Calculated properties

Compound  Space group  Method  MLIP-predicted c-axis CTE at 300 K [ppm/°C]
cubic La₃Te₄  I4̄3d, cubic  a learned potential, quasi-harmonic to first order, on a structure that the potential relaxed and DFT didn't  14.9
orthorhombic YPdSi  Pnma, orthorhombic  a learned potential, quasi-harmonic to first order, on a structure that the potential relaxed and DFT didn't  9.9
tetragonal Mg₂Ir₅SiB₂  P4/mbm, tetragonal  a learned potential, quasi-harmonic to first order, on a structure that the potential relaxed and DFT didn't  8.2
cubic YPdSn  F4̄3m, cubic  a learned potential, quasi-harmonic to first order, on a structure that the potential relaxed and DFT didn't  11.1
rhombohedral Ba₂Au₁₇  R3̄m, rhombohedral  a learned potential, quasi-harmonic to first order, on a structure that the potential relaxed and DFT didn't  14.8
cubic ErGa₃  Pm3̄m, cubic  a learned potential, quasi-harmonic to first order, on a structure that the potential relaxed and DFT didn't  16.3
cubic Mg₆Ni₁₆Si₇  Fm3̄m, cubic  a learned potential, quasi-harmonic to first order, on a structure that the potential relaxed and DFT didn't  11.2
Co2BeSi  Fm-3m  a learned potential, quasi-harmonic to first order, on a structure that the potential relaxed and DFT didn't  9.2
orthorhombic NiSi₂P₃  Imm2, orthorhombic  a learned potential, quasi-harmonic to first order, on a structure that the potential relaxed and DFT didn't  4.5
orthorhombic BaZn₂Ge₂O₇  Cmcm, orthorhombic  a learned potential, quasi-harmonic to first order, on a structure that the potential relaxed and DFT didn't  12.8
PdGe3P4  I-42m  a learned potential, quasi-harmonic to first order, on a structure that the potential relaxed and DFT didn't  5.1
MgRh6PbB  F-43m  a learned potential, quasi-harmonic to first order, on a structure that the potential relaxed and DFT didn't  8.8
cubic Dy₂HgSn  Fm3̄m, cubic  a learned potential, quasi-harmonic to first order, on a structure that the potential relaxed and DFT didn't  15.0
cubic Y₄Pd₃  I4̄3d, cubic  a learned potential, quasi-harmonic to first order, on a structure that the potential relaxed and DFT didn't  11.2
cubic MgRhSn  F4̄3m, cubic  a learned potential, quasi-harmonic to first order, on a structure that the potential relaxed and DFT didn't  10.3
TiCoB3  Cmcm  a learned potential, quasi-harmonic to first order, on a structure that the potential relaxed and DFT didn't  4.9